{"compound": "orthorhombic LaOs2B2", "space_group": "Fddd", "system": "partner: Ag(111), face: (1 0 0)", "method": "a learned potential, on a structure that it relaxed and DFT didn't", "ML force field W_adh for the interface with Ag(111) (MLFF-optimised structure, not re-optimised by DFT) [J m⁻²]": 2.23}